Computed values

Within r²SCAN+rVV10, an O atom (in ClMoO2; bonded to Mo, and to Ru of the surface) of the adsorbed product of the step MoO2Cl2 → MoO2Cl* + Cl* on O-precovered Ru(0001) (0.25 ML, hcp sites, 2×2) (coverage 0.99 × 10¹⁴ cm⁻²) (remark: the product may have lower forms) is found to have a bond length O-Mo of 1.77 Å, a bond length O-Ru (to the surface) of 2.13 Å and a height above the adsorbate-free surface's top heavy atom of 0.9 Å.
An O atom (in MoO2; bonded to Mo; one of 2 alike) of the adsorbed product of the step MoO2Cl* → MoO2* + Cl* (earlier: MoO2Cl2 dissociates at its bond to Cl) on clean (111) surface of platinum (coverage 0.94 × 10¹⁴ cm⁻²) was studied in r²SCAN+rVV10 (remark: the program warned about the relaxation's electronic state; the product may have lower forms), where its bond length O-Mo equals 1.69 Å and its height above the adsorbate-free surface's top heavy atom equals 3.2 Å.
Within r²SCAN+rVV10, an O atom (bonded to Mo, and to Ti of the surface) of intact adsorbed MoO2Cl2 on clean (101) face of TiO2 in the anatase structure (coverage 0.86 × 10¹⁴ cm⁻²) (remark: partly dissociated, with a bond stretched by over 18%) is found to have a bond length O-Mo of 1.75 Å, a bond length O-Ti (to the surface) of 2.17 Å and a height above the adsorbate-free surface's top heavy atom of 1.1 Å.
An O atom (bonded to Mo, and to Hf of the surface) of intact adsorbed MoO2Cl2 on amorphous HfO2 with 6.7 OH per nm² (coverage 0.84 per nm²) was studied in r²SCAN+rVV10 (remark: one small patch, and a learned potential made the glass), where its bond length O-Mo equals 1.75 Å, its bond length O-Hf (to the surface) equals 2.21 Å and its height above the adsorbate-free surface's top heavy atom equals -0.9 Å.